First-principles data

Na₃MoO₅H in Pnma, no. 62 was studied in HSE, where its calculated band gap equals 5.00 eV.

spinel V₂MnO₄ was studied in a learned potential, on slabs that it relaxed and DFT didn't, where its mean surface energy of the equilibrium shape, from slabs that a learned potential relaxed and DFT didn't equals 1.70 J/m², its share of the equilibrium shape on its main form of face, from slabs that a learned potential relaxed and DFT didn't equals 71 %, its flatness of the equilibrium shape, from slabs that a learned potential relaxed and DFT didn't equals 1, its elongation of the equilibrium shape, from slabs that a learned potential relaxed and DFT didn't equals 1 and its sphericity of the equilibrium shape, from slabs that a learned potential relaxed and DFT didn't equals 0.96.

the (123) Be₂LiBO₄ surface in I4̄, no. 82 was studied in r²SCAN, where its surface energy equals 1.44 J/m2.

Within r²SCAN, SnPb₂Sr₃Te₆ in C2/m, no. 12 is found to have a density of 5.97 g/cm³, an energy above competing phases of 35 meV/atom and a cohesive energy of 3.52 eV/atom.

the (101̄2) TaNaSeS surface in P6₃mc, no. 186 was studied in r2SCAN+rVV10 (remark: may be polar), where its surface energy equals 1.01 J/m2.

Within r²SCAN, the (112) Pt₅ScSi surface in P4/mmm, no. 123 is found to have a surface energy of 1.89 J/m2.

Hf₄Bi₄BaRb₆O₁₈ in P2/m, no. 10 was studied in r²SCAN, where its density equals 6.75 g/cm³, its energy above competing phases equals 47 meV/atom and its cohesive energy equals 5.20 eV/atom.

the (0001) AuRb₂ surface in P3̄m1, no. 164 was studied in r2SCAN+rVV10, where its work function equals 2.33 eV.